Computed values

r²SCAN+rVV10//rev-vdW-DF2 predicts that the (10$\bar{1}$0) face of TaSi$_2$ in P6$_4$22, no. 181 (outer planes as cut: Ta2/Si/Si2/Ta at depths of 0.0/0.8/1.4/2.1 Å) (remark: not checked against measurements) has a surface energy per unit area (at mid-range chemical potentials) of 3.59 J m⁻².